Simulation summary

We ran DFT-r2SCAN on the (10$\bar{1}$0) surface plane of VMoN$_{2}$ in P$\bar{3}$m1 (7.2 Å film) and found that its E$_{vac}$ − E$_{F}$ is 4.43 eV.

We ran DFT-PBE on the (100) surface plane of Ti$_{4}$CS in I$\bar{4}$m2 (4.5 Å film) and found that its E$_{vac}$ − E$_{F}$ is 3.63 eV.

We ran DFT (LDA) on the (100) surface plane of NbTi in Cmmm (4.8 Å film) and found that its E$_{vac}$ − E$_{F}$ is 3.16 eV.

We ran DFT-PBE on the (111) surface plane of Cu3Au-type MnNi$_{3}$ (8.2 Å film) and found that its E$_{vac}$ − E$_{F}$ is 4.77 eV.